1. tetragonal Zr₃Ge [#86]: LDA shear modulus G 56 GPa, Young's modulus of elasticity 147 GPa
2. hexagonal Al₃Ag₂Ba [#191]: r2SCAN shear modulus G 41 GPa, Young's modulus of elasticity 103 GPa
3. hexagonal IrMg₂Si [#194]: r2SCAN shear modulus G 77 GPa, Young's modulus of elasticity 190 GPa
4. LiCu2Sn [P63/mmc]: r2SCAN shear modulus G 51 GPa, Young's modulus of elasticity 127 GPa
5. triclinic Mo₃Nb₈MnO₃₂ [#1]: r2SCAN shear modulus G 52 GPa, Young's modulus of elasticity 137 GPa
6. CdZnSb2 [P212121]: r2SCAN shear modulus G 26 GPa, Young's modulus of elasticity 67 GPa
7. PrAu2In [Fm-3m]: PBEsol shear modulus G 21 GPa, Young's modulus of elasticity 58 GPa
8. orthorhombic GaAgTeSe [#24]: r2SCAN shear modulus G 17 GPa, Young's modulus of elasticity 46 GPa
9. tetragonal Au₄Pd₂Pm [#139]: r2SCAN shear modulus G 36 GPa, Young's modulus of elasticity 100 GPa
10. hexagonal Pt₇Mg₁₂Sr₂ [#174]: r2SCAN shear modulus G 28 GPa, Young's modulus of elasticity 75 GPa
11. cubic InNb₆Ta [#200]: r2SCAN shear modulus G 70 GPa, Young's modulus of elasticity 185 GPa
12. triclinic W₁₆Ba₇O₄₈Te [#1]: r²SCAN+U shear modulus G 37 GPa, Young's modulus of elasticity 99 GPa
13. monoclinic Co₃FeB₄ [#6]: r2SCAN shear modulus G 157 GPa, Young's modulus of elasticity 400 GPa
14. ZrNb5C4 [C2/m]: r2SCAN shear modulus G 108 GPa, Young's modulus of elasticity 281 GPa
15. rhombohedral ScSbS₃ [#160]: r²SCAN+rVV10 shear modulus G 24 GPa, Young's modulus of elasticity 59 GPa
16. orthorhombic IrV₁₂Ge₃ [#47]: r2SCAN shear modulus G 93 GPa, Young's modulus of elasticity 242 GPa
17. monoclinic RuGaO₄ [#14]: r2SCAN shear modulus G 98 GPa, Young's modulus of elasticity 256 GPa
18. rhombohedral CrGeTe₃ [#148]: r2SCAN shear modulus G 14 GPa, Young's modulus of elasticity 35 GPa
19. rhombohedral Ti₈ON₄ [#166]: r2SCAN shear modulus G 88 GPa, Young's modulus of elasticity 231 GPa
20. rhombohedral SnTl₆Br₈ [#148]: r²SCAN+rVV10 shear modulus G 4 GPa, Young's modulus of elasticity 12 GPa
21. L10 AgSbTe₂: r²SCAN+rVV10 shear modulus G 22 GPa, Young's modulus of elasticity 59 GPa
22. ScTiSn [P4/nmm]: r2SCAN shear modulus G 42 GPa, Young's modulus of elasticity 108 GPa
23. tetragonal AlTlZr₆ [#123]: r2SCAN shear modulus G 54 GPa, Young's modulus of elasticity 138 GPa
24. Y4S3 [Cmmm]: r2SCAN shear modulus G 47 GPa, Young's modulus of elasticity 120 GPa
25. Hf3TiSn4O12 [Pm]: r2SCAN shear modulus G 53 GPa, Young's modulus of elasticity 138 GPa
26. tetragonal SnHg₃Mg₄ [#123]: r2SCAN shear modulus G 13 GPa, Young's modulus of elasticity 37 GPa
27. Na7Al2Sb5 [P21/m]: r²SCAN+rVV10 shear modulus G 18 GPa, Young's modulus of elasticity 45 GPa
28. rhombohedral MoHfC₂ [#160]: r2SCAN shear modulus G 200 GPa, Young's modulus of elasticity 490 GPa
29. Sc3CuN [Imma]: r2SCAN shear modulus G 67 GPa, Young's modulus of elasticity 169 GPa
30. MnIr5 [C2/m]: r2SCAN shear modulus G 192 GPa, Young's modulus of elasticity 478 GPa
31. Rb2Ag2SnSe4 [C222]: r²SCAN+rVV10 shear modulus G 8 GPa, Young's modulus of elasticity 21 GPa
32. tetragonal Sn₃La₆N₂ [#139]: r2SCAN shear modulus G 29 GPa, Young's modulus of elasticity 74 GPa